Simulation summary

Nd3BiO4Cl4 [Pmm2]
functional: r2SCAN
electron density-of-states effective mass: 0.95 mₑ
conduction band effective density of states N$_c$ at 300 K: 2.3e+19 per cm³
energy of the next conduction band above the lowest one: 0.61 eV
hole eff. mass: 2.2 mₑ
hole density-of-states effective mass: 2.3 mₑ
hole effective density of states (Nv) at 300 K: 8.6e+19 per cm³